Calculated properties

Mg₂As₂O₅ in C2/c, monoclinic by PBE -> ΔHf -1.9 eV atom⁻¹
CrTaGe in P6̄2m, hexagonal by r2SCAN -> ΔHf -0.2 eV atom⁻¹
LiMn3AsTe2 in P21/m by r2SCAN -> ΔHf -0.6 eV atom⁻¹
Ta₃Yb₂Ge₄ in P2₁/c, monoclinic by r2SCAN -> ΔHf -0.6 eV atom⁻¹
L12 Ir₃Zr by r2SCAN -> ΔHf -0.8 eV atom⁻¹
CoSe in I4/m, tetragonal by PBEsol -> ΔHf -0.2 eV atom⁻¹; vs observed: CoSe (P63/mmc): formation enthalpy -14.6 kcal/mol (298 K)
CuBeS2 in P-4m2 by r²SCAN+rVV10 -> ΔHf -0.7 eV atom⁻¹
ilmenite-type NbLiO₃ by HSE06 -> ΔHf -2.6 eV atom⁻¹; vs observed: NbLiO3 (R3c): formation enthalpy -1338 kJ/mol
GaAuAg₂F₆ in P2₁/c, monoclinic by r²SCAN+rVV10 -> ΔHf -1.8 eV atom⁻¹
PdCoO₄ in Fdd2, orthorhombic by r2SCAN -> ΔHf -0.7 eV atom⁻¹
Ga₃CuIr₂Th₃ in P6̄2m, hexagonal by r2SCAN -> ΔHf -0.8 eV atom⁻¹
B₂O₃ in Cc, monoclinic by HSE06 -> ΔHf -2.5 eV atom⁻¹; vs observed: B2O3 (phase not stated): formation enthalpy -1272.8 kJ/mol (298 K)
SmRhGe3 in I4mm by r2SCAN -> ΔHf -0.7 eV atom⁻¹
KTe in P6₃/mmc, hexagonal by r2SCAN -> ΔHf -1.0 eV atom⁻¹
MgBe5SiC4 in R3m by r2SCAN -> ΔHf -0.1 eV atom⁻¹
PuOCl in P4/nmm, tetragonal by r2SCAN -> ΔHf -3.1 eV atom⁻¹; vs observed: formation enthalpy -222.7 kcal/mol, or -3.219 eV/atom (298 K)